First-principles data

crystal & theory & nearest-neighbor Au distance at the step foot [angstrom] & atoms-in-molecules (Bader) charge at the step foot [e] & Hirshfeld local magnetic moment magnitude at the bottom of the step [μ_B] \\
\hline
single Bi adatom at a densely packed step edge of Au(100) & r2SCAN+rVV10 & 2.84 & 0.60 & 0.00 \\